| Formula | Space group | System | Functional | Result |
|---|---|---|---|---|
| orthorhombic Co$_3$Ni$_5$B$_4$ | Amm2 | (001)-plane biaxial strain: -3% | PBE | longest distance from B to its first shell of neighbours 2.187 Å; strain normal to the (001) plane 2.745 % |
| MnCoB2 | Pmn21 | +1.2% uniaxial strain along [001] | PBE | longest distance from B to its first shell of neighbours 1.820 Å; mean transverse strain -0.351 % |
| orthorhombic Fe$_3$CoB$_2$ | Fmm2 | (010)-plane biaxial strain: +0.8% | LDA | longest distance from B to its first shell of neighbours 2.129 Å; strain normal to the (010) plane -0.555 % |
| orthorhombic FeNiB$_2$ | Pmn2$_1$ | (001)-plane biaxial strain: +1% | LDA | longest distance from B to its first shell of neighbours 2.179 Å; strain normal to the (001) plane -0.803 % |
| monoclinic CoNi$_3$B$_2$ | C2 | (100)-plane biaxial strain: -1.2% | PBE | longest distance from B to its first shell of neighbours 2.152 Å; strain normal to the (100) plane 1.235 % |
| β-WB | Cmcm | +0.75% uniaxial strain along [001] | r2SCAN | longest distance from B to its first shell of neighbours 1.876 Å; mean transverse strain -0.220 % |
| FeB | Pnma | -1.5% biaxial strain in the (001) plane | PBEsol | longest distance from B to its first shell of neighbours 1.781 Å; strain normal to the (001) plane 1.301 % |
| orthorhombic AlBN$_2$ | Pmmn | 2 GPa | rev-vdW-DF2 | longest distance from B to its first shell of neighbours 1.541 Å; change in volume -3.737 % |
| orthorhombic AlB$_3$N$_4$ | Pmm2 | 4 GPa | PBE+D3(BJ) | longest distance from B to its first shell of neighbours 1.575 Å; change in volume -8.986 % |
| FeCoB | Ima2 | +3% biaxial strain in the (001) plane | PBEsol | longest distance from B to its first shell of neighbours 2.174 Å; strain normal to the (001) plane -2.345 % |
| orthorhombic MgAl$_3$B$_8$ | Pmmm | (001)-plane biaxial strain: +1.2% | PBEsol | longest distance from B to its first shell of neighbours 1.780 Å; strain normal to the (001) plane -0.129 % |
| orthorhombic KB$_2$C$_6$ | Amm2 | - | PBE | longest distance from B to its first shell of neighbours 1.538 Å |
| orthorhombic ScTaB$_4$ | Pmmm | (001)-plane biaxial strain: -1.5% | PBE | longest distance from B to its first shell of neighbours 1.819 Å; strain normal to the (001) plane 0.473 % |
| orthorhombic B$_2$NP | Cmm2 | 4 GPa | r2SCAN+D3(BJ) | longest distance from B to its first shell of neighbours 1.541 Å; change in volume -9.678 % |
| LiCuB2C2 | Imm2 | -0.8% uniaxial strain along [001] | PBEsol | longest distance from B to its first shell of neighbours 1.592 Å; mean transverse strain 0.227 % |
| monoclinic Co$_4$B$_3$ | C2/c | +1.5% uniaxial deformation along [010] | PBEsol | longest distance from B to its first shell of neighbours 2.335 Å; mean transverse strain -0.500 % |